Computed values

a bilayer of H-WSTe (S-W-Te from the bottom) on H-WSTe (Te-W-S from the bottom) in AbA BaB stacking (stacking listed bottom to top, anions in uppercase) was studied in optB86b-vdW (remark: not checked against measurements), where its frequency of the shearing vibration between rigid layers equals 13.1 1/cm and its rigid-layer compressional mode frequency equals 27.1 1/cm. Within rev-vdW-DF2, a bilayer of SnSSe (S-Sn-Se from the bottom) on SnSSe (Se-Sn-S from the bottom) in AcB AcB stacking (sites lettered from the bottom, anions in capitals) (remark: not checked against measurements) is found to have a frequency of the shearing vibration between rigid layers of 21.7 1/cm and a rigid-layer compressional mode frequency of 28.7 1/cm. Within r2SCAN+rVV10, an AbC AbC parallel bilayer, CdI2-type ZnBr2 on ZrSe2 (stacking notation starts at the bottom, capitals mark anions, common in-plane lattice imposed on the layers) (remark: not checked against measurements; rough, as the fitted sliding curve is poor) is found to have a frequency of the shearing vibration between rigid layers of 15.2 1/cm.